{"formula": "an isolated pair of neutral Sc and Cu atoms", "case": "lowest electronic state found, classical scattering by the repulsive part of the potential, by centre-of-mass energy", "xc": "scalar-relativistic PBE0", "remark": "not checked against measurements", "momentum-transfer cross section (at 100 eV) [Å²]": 3.19, "momentum-transfer cross section (at 300 eV) [Å²]": 1.91, "momentum-transfer cross section (at 1000 eV) [Å²]": 1.02, "momentum-transfer cross section (at 3000 eV) [Å²]": 0.519}
{"formula": "an isolated pair of neutral Cl and Cd atoms", "case": "lowest electronic state found, classical scattering by the repulsive part of the potential, by centre-of-mass energy", "xc": "scalar-relativistic MP2", "remark": "not checked against measurements; the basis may hold a barely bound electron too tightly", "momentum-transfer cross section (at 3000 eV) [Å²]": 0.637}
{"formula": "isolated neutral Si–Pd atom pair", "case": "energies in the center-of-mass system, classical scattering by the repulsive branch of the lowest state identified", "xc": "scalar-relativistic MP2", "remark": "not checked against measurements; less sure, as one determinant describes the pair poorly", "momentum-transfer cross section (at 300 eV) [Å²]": 2.27, "momentum-transfer cross section (at 1000 eV) [Å²]": 1.15, "momentum-transfer cross section (at 3000 eV) [Å²]": 0.553}
{"formula": "an isolated pair of neutral Be and Rb atoms", "case": "lowest electronic state found, classical scattering by the repulsive part of the potential, by centre-of-mass energy", "xc": "scalar-relativistic ωB97M-V", "remark": "not checked against measurements", "momentum-transfer cross section (at 100 eV) [Å²]": 2.44, "momentum-transfer cross section (at 300 eV) [Å²]": 1.21, "momentum-transfer cross section (at 1000 eV) [Å²]": 0.507, "momentum-transfer cross section (at 3000 eV) [Å²]": 0.193}
{"formula": "isolated neutral Sb–Xe atom pair", "case": "energies in the center-of-mass system, classical scattering by the repulsive branch of the lowest state identified", "xc": "scalar-relativistic ωB97M-V", "remark": "not checked against measurements", "momentum-transfer cross section (at 100 eV) [Å²]": 6.23, "momentum-transfer cross section (at 300 eV) [Å²]": 3.87, "momentum-transfer cross section (at 1000 eV) [Å²]": 2.16, "momentum-transfer cross section (at 3000 eV) [Å²]": 1.14}
{"formula": "isolated neutral Sr–Te atom pair", "case": "energies in the center-of-mass system, classical scattering by the repulsive branch of the lowest state identified", "xc": "scalar-relativistic Hartree-Fock", "remark": "not checked against measurements", "momentum-transfer cross section (at 100 eV) [Å²]": 5.86, "momentum-transfer cross section (at 300 eV) [Å²]": 3.51, "momentum-transfer cross section (at 1000 eV) [Å²]": 1.88, "momentum-transfer cross section (at 3000 eV) [Å²]": 0.992}
{"formula": "isolated neutral Ti–Te atom pair", "case": "energies in the center-of-mass system, classical scattering by the repulsive branch of the lowest state identified", "xc": "scalar-relativistic MP2", "remark": "not checked against measurements; less sure, as one determinant describes the pair poorly", "momentum-transfer cross section (at 100 eV) [Å²]": 4.75, "momentum-transfer cross section (at 300 eV) [Å²]": 2.88, "momentum-transfer cross section (at 1000 eV) [Å²]": 1.47, "momentum-transfer cross section (at 3000 eV) [Å²]": 0.750}
{"formula": "isolated neutral Hg–Tl atom pair", "case": "energies in the center-of-mass system, classical scattering by the repulsive branch of the lowest state identified", "xc": "scalar-relativistic Hartree-Fock", "remark": "not checked against measurements", "momentum-transfer cross section (at 100 eV) [Å²]": 6.35, "momentum-transfer cross section (at 300 eV) [Å²]": 4.21, "momentum-transfer cross section (at 1000 eV) [Å²]": 2.46, "momentum-transfer cross section (at 3000 eV) [Å²]": 1.41}
{"formula": "isolated neutral Ga–I atom pair", "case": "energies in the center-of-mass system, classical scattering by the repulsive branch of the lowest state identified", "xc": "scalar-relativistic PBE0", "remark": "not checked against measurements", "momentum-transfer cross section (at 100 eV) [Å²]": 4.68, "momentum-transfer cross section (at 300 eV) [Å²]": 2.95, "momentum-transfer cross section (at 1000 eV) [Å²]": 1.65, "momentum-transfer cross section (at 3000 eV) [Å²]": 0.866}
{"formula": "isolated neutral Li–F atom pair", "case": "energies in the center-of-mass system, classical scattering by the repulsive branch of the lowest state identified", "xc": "scalar-relativistic CCSD(T)", "remark": "not checked against measurements; less sure, as one determinant describes the pair poorly", "momentum-transfer cross section (at 1000 eV) [Å²]": 0.135, "momentum-transfer cross section (at 3000 eV) [Å²]": 0.0403}
{"formula": "isolated neutral Cu–Bi atom pair", "case": "energies in the center-of-mass system, classical scattering by the repulsive branch of the lowest state identified", "xc": "scalar-relativistic r²SCAN", "remark": "not checked against measurements", "momentum-transfer cross section (at 100 eV) [Å²]": 4.74, "momentum-transfer cross section (at 300 eV) [Å²]": 3.09, "momentum-transfer cross section (at 1000 eV) [Å²]": 1.74, "momentum-transfer cross section (at 3000 eV) [Å²]": 0.967}
{"formula": "isolated neutral Ga–Pt atom pair", "case": "energies in the center-of-mass system, classical scattering by the repulsive branch of the lowest state identified", "xc": "scalar-relativistic ωB97M-V", "remark": "not checked against measurements", "momentum-transfer cross section (at 100 eV) [Å²]": 4.61, "momentum-transfer cross section (at 300 eV) [Å²]": 3.00, "momentum-transfer cross section (at 1000 eV) [Å²]": 1.70, "momentum-transfer cross section (at 3000 eV) [Å²]": 0.953}
{"formula": "isolated neutral S–Zr atom pair", "case": "energies in the center-of-mass system, classical scattering by the repulsive branch of the lowest state identified", "xc": "scalar-relativistic PBE0", "remark": "not checked against measurements", "momentum-transfer cross section (at 100 eV) [Å²]": 3.95, "momentum-transfer cross section (at 300 eV) [Å²]": 2.38, "momentum-transfer cross section (at 1000 eV) [Å²]": 1.16, "momentum-transfer cross section (at 3000 eV) [Å²]": 0.555}
{"formula": "isolated neutral H–Ru atom pair", "case": "energies in the center-of-mass system, classical scattering by the repulsive branch of the lowest state identified", "xc": "scalar-relativistic r²SCAN", "remark": "not checked against measurements", "momentum-transfer cross section (at 100 eV) [Å²]": 1.05, "momentum-transfer cross section (at 300 eV) [Å²]": 0.512, "momentum-transfer cross section (at 1000 eV) [Å²]": 0.179, "momentum-transfer cross section (at 3000 eV) [Å²]": 0.0567}
{"formula": "an isolated pair of neutral Rh and Pt atoms", "case": "lowest electronic state found, classical scattering by the repulsive part of the potential, by centre-of-mass energy", "xc": "scalar-relativistic PBE0", "remark": "not checked against measurements", "momentum-transfer cross section (at 100 eV) [Å²]": 5.07, "momentum-transfer cross section (at 300 eV) [Å²]": 3.39, "momentum-transfer cross section (at 1000 eV) [Å²]": 2.03, "momentum-transfer cross section (at 3000 eV) [Å²]": 1.15}
{"formula": "an isolated pair of neutral H and La atoms", "case": "lowest electronic state found, classical scattering by the repulsive part of the potential, by centre-of-mass energy", "xc": "scalar-relativistic MP2", "remark": "not checked against measurements", "momentum-transfer cross section (at 100 eV) [Å²]": 1.37, "momentum-transfer cross section (at 300 eV) [Å²]": 0.621, "momentum-transfer cross section (at 1000 eV) [Å²]": 0.224}